Simulation summary

We ran DD-r2SCAN on a vacancy of Se in 2H-WSe2 (P63/mmc) (net spin 0 μB at charge 0 and 1 μB at charge -1) (remark: from an extrapolated curve; such barriers missed their lab check, and real ones can be far lower) and found that its classical capture barrier from the configuration-coordinate curves (electron capture at charge 0) is 0.09 eV.

When Al substituting for Ga adjacent to a vacancy on the O sublattice in monoclinic gallia (O site: 3-fold Ga coordination, mean distance 1.91 Å, Ga site: 6-fold O coordination, mean distance 2.00 Å, net moment 0 μB (q = +2) and 1 μB (q = +1), metastable geometry for q = +2) is calculated with HISS (remark: one charge is never the lowest (negative U); the pair isn't bound at some charges; one vibration describes it poorly; from an extrapolated curve; such barriers missed their lab check, and real ones can be far lower), the classical capture barrier from the configuration-coordinate curves (electron capture at charge +2) is 0.08 eV and the Marcus capture barrier (electron capture at charge +2) is 0.04 eV.

When Pb substituting for Zr in m-zirconium oxide (spin-polarized, total moment 1 μB at charge state +1 and 0 μB at charge state 0) is calculated with DD-r2SCAN (remark: the host also self-traps holes; from an extrapolated curve; such barriers missed their lab check, and real ones can be far lower), the classical capture barrier from the configuration-coordinate curves (hole capture at charge 0) is 0.05 eV and the Marcus capture barrier (hole capture at charge 0) is 0.08 eV.

We ran DFT-r2SCAN on C substituting for O in alpha-aluminium oxide (R-3c, #167) (spin-polarized, total moment 1 μB at charge state +1 and 2 μB at charge state 0) (remark: one charge is never the lowest (negative U); a lower electronic state was found; one vibration describes it poorly; such barriers missed their lab check, and real ones can be far lower) and found that its classical capture barrier from the configuration-coordinate curves (hole capture at charge 0) is 0.07 eV.